Simulation summary

Calculations on orthorhombic Rb₂PbTe₂ [Ibam] ((001)-plane biaxial strain: +1.5%) with HSE06 yield a theoretical smallest direct gap of 1.988 eV, a hole mass (harmonic mean over directions) of 1.527 m_e, an energy relative to the unstrained cell of 1.648 meV/atom and a mean in-plane stress, positive in tension of 0.370 GPa.
Calculations on tetragonal Rb₂GeClBr₅ [I4mm] (in the Cs₂GeClBr₅ lattice) with PBEsol yield a theoretical smallest direct gap of 0.846 eV.
With MN12-SX, we obtain for C2N4O4Te3 [C2/c] (at 6 GPa) a theoretical smallest direct gap of 0.722 eV.
Calculations on monoclinic ordered Mg₀.₂₅Hg₀.₂₅Zn₀.₅Se₀.₅S₀.₅ [Cm] with HSE06 yield a theoretical smallest direct gap of 1.920 eV, a shear modulus (Hill average) of 22.65 GPa, a Young's modulus (Hill average) of 60.28 GPa, a Poisson's ratio (Hill average) of 0.330, a longitudinal speed of sound in a polycrystal of 4.203 km/s and a transverse speed of sound in a polycrystal of 2.116 km/s.
Calculations on MgTiN2 [P3m1] with PBEsol yield a theoretical smallest direct gap of 1.814 eV.
With PBEsol, we obtain for Al3BAs3Sb [Amm2] (on the lattice of Al3BP3Sb) a theoretical smallest direct gap of 0.594 eV.
Calculations on α-YSF with evGW0@r²SCAN yield a theoretical smallest direct gap of 2.996 eV and a median energy of the optical transitions of 8.082 eV.
With HSE06+D3, we obtain for trigonal Sn₄HfS₄Se₆ [P3m1] a theoretical smallest direct gap of 1.860 eV and a hole mass (harmonic mean over directions) of 0.545 m_e.